Simulation summary

- intermetallic K2ZnSn in Cmcm, no. 63: r2SCAN net moment 0.00 μB per atom
- EuCa3N2H2 in C2/m, no. 12: r2SCAN density 3.86 g/cm³, energy above competing phases 65 meV/atom, cohesive energy 3.72 eV/atom, states at Fermi level 0.23 per eV per atom
- CaBe2N2 (calcium beryllium nitride) in I4/mcm, no. 140: r2SCAN electronic permittivity by r2SCAN 4.79
- TiMoCl6 in P312: r²SCAN+U+rVV10 largest atomic moment 2.13 μB, magnetisation 0.00 T, lead of parallel spins over the best other order -3 meV per magnetic atom
- BaCdAs (barium cadmium arsenide) in C2/m, no. 12: a learned potential, which relaxed it where DFT didn't volume, as a learned potential alone relaxes it 34.22 Å³ per atom, formation energy, as a learned potential alone relaxes it -0.750 eV per atom, energy above rivals, as a learned potential alone relaxes it 185 meV per atom
- Fe3V2O8 (iron vanadium oxide) in R-3m, no. 166: r2SCAN volume 10.9 Å³ per atom
- NaClF2 in P3_121, no. 152: r2SCAN shear modulus 5.7 GPa, Young's modulus 16 GPa
- NbB3 (niobium boride) in Cm, no. 8: a learned potential, on a structure that the potential relaxed and DFT didn't volume by a learned potential, on a structure that it relaxed and DFT didn't 8.75 Å³ per atom, formation energy by a learned potential, on a structure that it relaxed and DFT didn't -0.452 eV per atom, energy above rivals by a learned potential, on a structure that it relaxed and DFT didn't 122 meV per atom
- LuAuO2 (lutetium gold oxide) in R-3m, no. 166: r2SCAN electronic permittivity by r2SCAN 5.44
- Fe2VO4 (vanadium ferrite) in P2_1, no. 4: r²SCAN+U volume 11.0 Å³ per atom
- SrLa2ON2 in Immm: HSE06 net moment 0.00 μB per atom
- Zr2GeSi in P2_1/m, no. 11: PBE net moment 0.00 μB per atom
- MoV4BC4 in Cmcm, no. 63, no spin: PBE energy of formation -0.46 eV per atom
- intermetallic Zr2Cu in P-62m, no. 189: r2SCAN density 7.04 g/cm³, energy above competing phases 113 meV/atom, cohesive energy 5.11 eV/atom, states at Fermi level 1.22 per eV per atom
- RbDySe2 (rubidium dysprosium selenide) in R-3m, no. 166: r2SCAN energy of formation -2.03 eV per atom
- K2TiF6 (potassium hexafluorotitanate) in Fm-3m, no. 225: HSE06 net moment 0.00 μB per atom